OFR2 run on CrZr2NbN4 in I-4m2, AFM, alternating (110) planes (remark: doubtful: it includes the strain energy of another functional's geometry) finished: energy difference ΔE relative to the ferromagnetically initialised solution = 186.3 meV per Cr atom
SOGGA run on CrPtF6 in P-1, NM calculation (remark: doubtful: it includes the strain energy of another functional's geometry) finished: energy difference ΔE relative to the ferromagnetically initialised solution = 1003 meV per Cr atom
r2SCAN-L run on Cr4ZrSe8 in P-3m1, NM calculation (remark: doubtful: it includes the strain energy of another functional's geometry) finished: energy difference ΔE relative to the ferromagnetically initialised solution = 1234 meV per Cr atom
DFT (r2SCAN) run on layered LiCrO2 in R-3m, spins alternating (0001) planes (remark: doubtful: it includes the strain energy of another functional's geometry) finished: energy difference ΔE relative to the ferromagnetically initialised solution = -0.07 meV per Cr atom
r2SCAN+rVV10 run on PdCrSe4 in P2/m, AFM, alternating (001) planes (remark: doubtful: it includes the strain energy of another functional's geometry) finished: energy difference ΔE relative to the ferromagnetically initialised solution = 0.83 meV per Cr atom
hybrid DFT (HSE06) run on CrHfF6 in I4/mmm, NM calculation (remark: doubtful: it includes the strain energy of another functional's geometry) finished: energy difference ΔE relative to the ferromagnetically initialised solution = 3341 meV per Cr atom
SCAN run on YLuCr2O8 in I-4m2, NM calculation (remark: doubtful: it includes the strain energy of another functional's geometry) finished: energy difference ΔE relative to the ferromagnetically initialised solution = 443.3 meV per Cr atom
HSE12 run on CrIBr2 in C2, NM calculation (remark: doubtful: it includes the strain energy of another functional's geometry) finished: energy difference ΔE relative to the ferromagnetically initialised solution = 3575 meV per Cr atom